Computed values

H<sub>2</sub>O<sub>2</sub>-mediated In-N cleavage of cluster InF<sub>2</sub>(H<sub>2</sub>O)-NHIn(OH)<sub>2</sub>(H<sub>2</sub>O) (modelling InN) in aqueous solution, O-O bond kept, 3 further explicit waters, etchant at 1 mol/L, a path on which the metal first binds the new group; ωB97M-V/SMD//B3LYP-D4 (remark: this method missed its lab check; includes the metal's uptake of water; the metal may hold too few waters; forms with a further bridge, which can be much lower, were left out); ΔG of the reactant complex vs. separated reactants (25 °C) -52.3 kJ/mol; free energy of the In–O bond-forming transition state TS1 relative to the isolated reactants at 25 °C -23.6 kJ/mol; G(intermediate) − G(separated reactants) at 25 °C (bond intact, new non-aqua ligand on the metal) -46.9 kJ/mol; free energy of the second transition state (In–N bond breaking and 2 hydrogen transfers) with respect to the isolated reactants at 25 °C 18.9 kJ/mol; ΔG(separated reactants → product complex) at 25 °C -60.8 kJ/mol
interfacial N dangling bond backed by two Si and one Al, with F added, in Si<sub>3</sub>N<sub>4</sub> on the polar faces of Al<sub>0.25</sub>Ga<sub>0.75</sub>N, 1.1 Å into the amorphous Si3N4 from interface 1, the metal face, (0001), of Al0.25Ga0.75N against Si3N4; HISS (remark: one site in one model; the carrier is trapped on other atoms nearby; the site was built around H, so may be tight; a lower structure may be missing; a nearby site is lower; a lower state of another sort isn't counted; not checked against measurements); binding energy of F relative to a free F atom (positive if bound), charge state 0 before and after binding 1.85 eV; binding energy relative to an isolated F atom (positive if bound) with the Fermi level at the valence band maximum of Al<sub>0.25</sub>Ga<sub>0.75</sub>N 1.85 eV
OsAl (Pm-3m), vacancy-mediated migration of beryllium, on Os's site, paired with a vacancy of Os; r2SCAN (remark: not checked against measurements); impurity–vacancy binding energy (positive if attractive) 0.31 eV
bilayer of GaSe-type GaInSe2 (Se-In-Ga-Se from the bottom) on ZrSe2 in AbC AbbA stacking, sites lettered from the bottom, anions in capitals, strained to a common lattice; rev-vdW-DF2 with spin-orbit coupling (remark: not checked against measurements); valence band maximum at the Γ point with respect to the top-surface vacuum level -5.456 eV; wavefunction weight on layer 1 from the bottom at the valence band edge E<sub>v</sub> 94 %; wavefunction weight on layer 2 from the bottom at the valence band edge E<sub>v</sub> 6 %; M-point conduction-band minimum (CBM) measured from the upper-surface vacuum level -5.016 eV; projected weight of the lowest-energy conduction band state on layer 1 from the bottom 98 %; projected weight of the lowest-energy conduction band state on layer 2 from the bottom 2 %